Computed values

With GGA-PBEsol, we obtain for a (110)-oriented surface of Ti3Zn2N (titanium zinc nitride) (P4132, cubic) a work function of 3.9 eV.